crystal & symmetry & functional & result \\
\hline
Y23Ir20 & P-1 & r2SCAN & average volume per atom 21 Å³ per atom \\
Ba$_2$PtSe & R-3m & r2SCAN & D$_{calc}$ 6.55 g/cm3; ΔE vs. competing phases 84 meV/atom; cohesive energy (E$_{coh}$) 4.63 eV per atom \\